- OH-terminated amorphous SiO₂ (4.1 OH nm⁻²), reaction O-H* + Si(NCO)4 → O-Si(NCO)3* + HNCO at a full inhibitor layer of (dimethylamino)trimethylsilane (bound by SiMe3(NMe2) + H* → SiC3H9* + C2H7N; 2.8 per nm²), 1.45 nm² of surface per supercell: r2SCAN+rVV10 (remark: one patch of a glass that a learned potential made; the slab has a lower form) H–N distance of the forming or breaking bond in the activated complex 1.17 Å, Si–O distance of the forming or breaking bond in the activated complex 1.81 Å, O–H distance of the forming or breaking bond in the activated complex 1.30 Å, Si–N distance of the forming or breaking bond in the activated complex 1.98 Å
- clean W(110) surface, reaction [C6H5N]H* + Zr(NMe2)4 → [C6H5N]Zr(NMe2)3* + HNMe2 (Zr(NMe2)4 = tetrakis(dimethylamido)zirconium) at a full inhibitor layer of aniline (bound by aniline → C6H6N* + ½ H2; 2.7 per nm²), 1.48 nm² of surface per supercell: r2SCAN+rVV10 transition-state H-N distance of the reacting pairs, shorter of the two 1.25 Å, longer of the two reacting H-N distances at the TS 1.41 Å, transition-state Zr-N distance of the reacting pairs, shorter of the two 2.38 Å, longer of the two reacting Zr-N distances at the TS 2.39 Å
- OH-terminated amorphous HfO₂ (6.7 OH nm⁻²), reaction [C3H3N2]H* + Hf(NMe2)4 → [C3H3N2]Hf(NMe2)3* + HNMe2 (Hf(NMe2)4 = tetrakis(dimethylamido)hafnium) at a full inhibitor layer of imidazole (bound by imidazole + OH* → C3H3N2* + H2O; 3.3 per nm²), 1.19 nm² of surface per supercell: r2SCAN+rVV10 (remark: one patch of a glass that a learned potential made) transition-state H-N distance of the reacting pairs, shorter of the two 1.14 Å, longer of the two reacting H-N distances at the TS 1.49 Å, transition-state Hf-N distance of the reacting pairs, shorter of the two 2.21 Å, longer of the two reacting Hf-N distances at the TS 3.69 Å